Simulation summary

gas-phase reaction AsH2(iPr) → AsH3 + propene; ωB97M(2)//PBE0-D3(BJ) (remark: not checked against measurements); heat of reaction at 298 K (ΔH, negative if exothermic): 91.6 kJ mol⁻¹